DFT results

CoInSi [P21/m] (+1% biaxial strain in the (010) plane) was studied in LDA, where its N(E) within ~0.2 eV of E_F equals 0.542 states/eV per atom.